[ωB97X-D3(BJ)] TS of the protolysis Zn(CH₃)₂(g) + HI(g) → Zn(CH₃)I(g) + CH₄(g), singlet PES: forming H–C bond length = 1.66 Å, H–C Mayer bond order (forming bond) = 0.20
[RPBE//rev-vdW-DF2] Rh(C₂H₄)(PF₃)₂* → Rh(PF₃)₂* + C₂H₄* on Rh(111) (remark: this method puts whole depositions too far uphill): reaction energy relative to isolated adsorbed species, without coadsorbate interactions = -0.38 eV
[vdW-DF2] SiCl₄ on Pt(111) bearing a (2×2) quarter layer of O at fcc sites, coverage 0.94 per nm², reacted: split into SiCl3 (on O and Pt) and Cl (on Pt), 1 Si-Cl bond opened (remark: not checked against measurements; other products may be lower): reactive adsorption energy relative to the gas-phase molecule (negative = exothermic) = -1.21 eV
[transition-state theory on rev-vdW-DF2//r2SCAN+rVV10] W (110), bare, MoO2Cl2 adsorbed on a full inhibitor layer of dichlorodimethylsilane (bound by SiMe2Cl2 → SiC2H6* + 2 Cl*; 2.0 per nm²), less one molecule per cell,, supercell area 1.48 nm², p_gas = 10 Pa (remark: not checked against measurements; with estimated vibrations): base-10 logarithm of the equilibrium fractional coverage of the intact adsorbate at 400 °C, without reactions = 0.0
[HSE06 on r2SCAN geometries] amorphous In-Ga-Zn-O (In:Ga:Zn = 1:1:2), O atom (bonded to 3 In and 1 Zn; to 2 In and 2 Zn without the defect; 2.97 Å from the defect) at an O vacancy (charge 0; the missing O was bonded to 1 In, 1 Ga and 2 Zn; nearest metals Ga at 1.7 Å, Zn at 1.7 Å, In at 1.8 Å, Zn at 2.3 Å and In at 3.4 Å) (remark: such values missed their lab check; a learned potential made the glass): NQCC C_Q for ¹⁷O = 2.61 MHz
[ωB97M-V//ωB97X-D3(BJ)] gas-phase dissociation SnH(vinyl) → SnH + C2H3 (remark: not checked against measurements): dissociation energy at 0 K = 2.72 eV
[DFT (PBEsol)] Cl replacing Si at the Σ5 (310) symmetric tilt boundary about [001] in fluorite-structured CoSi₂, 1 solute atom per 0.89 nm² (remark: not checked against measurements; a lower, rearranged form isn't counted; the fracture surfaces are metastable): Rice-Wang change in work of separation per solute atom, solute at its most stable site on either fracture surface (negative if embrittling) = -2.33 eV
[PBEsol ΔSCF on r2SCAN+rVV10 geometries] bare (110)-oriented molybdenum surface, C atom (bonded to N and 2 C, and to Mo of the surface; C-N 1.40 Å, C-C 1.41 to 1.45 Å, C-surface Mo 2.19 Å) of intact adsorbed benzotriazole, surface coverage 0.89 nm⁻² (remark: its lab check passed, but had no case like this): C 1s core-level binding energy relative to EF (calibrated against one experimental peak) = 285.54 eV
[r2SCAN+rVV10] polar orthorhombic (Pca21) Hf₀.₅Zr₀.₅O₂ with Y on 6.25% of the cation sites and compensating vacancies on 1.56% of the O sites, film orientation (001), biaxial strain -2%, one Hf₁₅Zr₁₅Y₂O₆₃ SQS, switching path: uniform, via Pbcm, oxygen through the cation planes: volume per cation at the transition state = 32.64 Å3, computed band gap (at the transition state) = 3.80 eV
[rev-vdW-DF2] the reaction SiF3CH3* → SiF2CH3* + F* on Si-terminated C49-TiSi2(021) (axes a < c < b) (remark: this method missed its lab check; DFT didn't follow the whole path): ETS − EIS, with the adsorbed reactant as initial state = 0.66 eV, ETS − E(gas-phase reactant) = 0.38 eV
[PBE0-D3(BJ)] gaseous TiEt(NMe2)3: dipole moment μ = 1.25 D, HOMO level = -6.04 eV, computed HOMO/LUMO gap, ΔEH-L = 5.62 eV, ZPE = 810.4 kJ/mol, absolute entropy at 298 K (standard state) = 588 J/(mol K), harmonic wavenumber of the most intense infrared absorption = 2972 cm⁻¹
[HISS] InP (indium phosphide), indium monovacancy (VIn), M_tot = 1 μ_B at q = -2, M_tot = 0 μ_B at q = -3 (remark: such values missed their lab check): emission bandwidth at 0 K for hole capture by a center of charge -3 = 0.15 eV
[CCSD(T)//ωB97X-D3(BJ)] dissociative electron ionisation of an isolated GeF₂Br molecule giving neutral GeF₂, Br⁺ and 2 outgoing electrons (remark: not checked against measurements): 0 K thermochemical limit for the reaction = 12.69 eV
[LAK ΔSCF on r2SCAN geometries] amorphous In-Zn mixed oxide with a molar In-to-Zn ratio of 1:3, Zn atom (neighbours O at 1.94, 1.96 and 2.03 Å; H at 1.64 Å; nearest metal Zn at 2.79 Å; 1.64 Å from the defect) at an O vacancy holding two H (charge 0; as two H on metals; the missing O was bonded to 2 In and 2 Zn; nearest metals Zn at 1.9 Å, Zn at 2.3 Å, In at 2.4 Å, In at 2.6 Å and Zn at 2.7 Å) (remark: not checked against measurements; a learned potential made the glass; includes a lasting rearrangement of the glass): EB(Zn 2p) − ⟨EB(Zn 2p, defect-free film)⟩ = 0.12 eV
[HSE06 hybrid DFT] α-quartz GeO2 (P3121), Fe on Ge's site, with the pure elements as reservoirs (remark: a hybrid suits this metal reservoir poorly; not checked against measurements): formation energy ΔEf with the Fermi level at the center of the bandgap = 2.00 eV, favoured charge state with the Fermi energy at the middle of the band gap = -1 e, charge-state +1 formation energy (EF at the VB maximum) = 1.39 eV, charge-state 0 formation energy (EF at the VB maximum) = 2.47 eV, charge-state -1 formation energy (EF at the VB maximum) = 4.92 eV
[LAK with a full core hole on r2SCAN geometries] amorphous In-Ga-Zn oxide (In:Ga:Zn = 4:1:1), O atom (neighbours Ga at 1.83 Å (which has 5 O), Zn at 1.94 Å (5 O), Zn at 2.10 Å (5 O), In at 2.17 Å (6 O)), defect-free, quenched sample 2, 1 eV broadening, energy scale calibrated to ZnO's measured peak (remark: not checked against measurements; a learned potential made the glass): O K-edge XAS peak cross-section (1st of 3 peaks) = 0.84 Mb, σ_peak (O K-edge, 2nd of 3 peaks) = 0.78 Mb, σ_peak (O K-edge XAS, peak 3 of 3) = 0.86 Mb
[r2SCAN+rVV10] free-standing (111) slab of monoclinic (P21/c) HfO₂ with 5 cation layers, adsorbate: O as peroxide, atoms added per face per cell: 1, cell area: 49 Å² (remark: not checked against measurements): average bond length d_avg of surface O coordinated to 2 metal atoms = 1.98 Å, mean Bader charge of 2-coordinate oxygen at the surface = -1.23 e, average bond length d_avg of surface O coordinated to 3 metal atoms = 2.13 Å, mean Bader charge of 3-coordinate oxygen at the surface = -1.31 e, average bond length d_avg of surface O coordinated to 4 metal atoms = 2.19 Å, mean Bader charge of 4-coordinate oxygen at the surface = -1.34 e
[detailed balance with unit sticking on rev-vdW-DF2] SiBr₂/MoSi₂(101̄1) (hexagonal phase, Si termination) (remark: this method missed its lab check on binding energies; some starts fell apart, so it may be short-lived): base-10 logarithm of the desorption rate constant in s⁻¹ at 200 °C = -8.0, base-10 logarithm of the desorption rate constant in s⁻¹ at 300 °C = -3.6, base-10 logarithm of the desorption rate constant in s⁻¹ at 400 °C = -0.6
[transition-state theory on optB88-vdW//r2SCAN+rVV10 (no better than guessing on published processes)] clean Cu(111) vs. amorphous SiO₂ with 4.1 OH/nm², initial uptake of MoCl5 with no inhibitor, gas-phase precursor at a pressure of 10 Pa (remark: r2SCAN+rVV10 missed its lab check on sticking probabilities; first steps on ideal surfaces, not a film's selectivity; one patch of a glass that a learned potential made; the slab has a lower form; this approach missed its lab check on selectivity; uptake on Cu(111) may be too high; uptake on SiO2 may be too low): log10 of the uptake rate ratio of Cu(111) to SiO₂ at 250 °C = 0.0, log10 of the uptake rate ratio of Cu(111) to SiO₂ at 400 °C = 0.4, log10 of the uptake rate ratio of Cu(111) to SiO₂ at 550 °C = 0.3
[r2SCAN with half a core hole] amorphous In-Ga-Zn-O (In:Ga:Zn = 2:1:2), O atom (neighbours In at 2.07 Å (which has 5 O), In at 2.13 Å (5 O), In at 2.15 Å (5 O), Zn at 2.20 Å (4 O)), sample 3, generated by quenching, no defect introduced, smeared by 1 eV, energy axis anchored to the peak position measured for ZnO (remark: not checked against measurements; a learned potential made the glass): O K-edge XAS peak cross-section (1st of 3 peaks) = 1.32 Mb, σ_peak (O K-edge, 2nd of 3 peaks) = 0.80 Mb, σ_peak (O K-edge XAS, peak 3 of 3) = 0.83 Mb
[r2SCAN on HSE06 geometries] tetragonal SrTiO3 (I4/mcm), Mg on Ti's site, charge -1, spin 1/2, about C1 symmetry, nucleus: O with 2 Ti at 1.90 to 2.06 Å and 4 Sr at 2.75 to 2.79 Å, 5.18 Å from the atom with the most spin (remark: this charge is never the stable one; some of the distortion may be the host's own; the sign means little, as η is near 1): eQV_zz/h at the ¹⁷O nucleus = -1.28 MHz
[HSE06 hybrid DFT] H interstitial in amorphous In-Ga-Zn-O (In:Ga:Zn = 3:2:1), simulation cell of 174 atoms, sample ID 6 (remark: a learned potential made the glass; the activation energy is too high, to judge by measurements): migration energy for long-range transport measured from the global-minimum site, charge state +1 = 1.41 eV
[RPBE//r2SCAN+rVV10] adsorbate-free Ge-terminated Si(001) surface with 2×1 periodicity, reaction Ge2H6(g) → GeH3* + GeH3* (dissociative adsorption; the two halves go to facing atoms of two dimer rows) at whichever two nearby dimer atoms give the lowest path (bare Ge and bare Ge), 2.36 nm² surface cell (remark: not checked against measurements): ΔE_ads before reaction (negative if bound) = 0.15 eV, overall reaction energy, from the separated reactants to the product = -0.55 eV, reaction energy for the lowest-energy site found, from separated reactants to product = -1.09 eV
[r2SCAN-D4//ωB97X-D3(BJ)] intermediate in the gas-phase ligand-exchange reaction NbF₅ + BH₃ → NbHF₄ + BH₂F, 2S+1 = 1, both reactant-side and product-side bonds present (remark: not checked against measurements): ΔH_298 with respect to the isolated reactants = -63.4 kJ/mol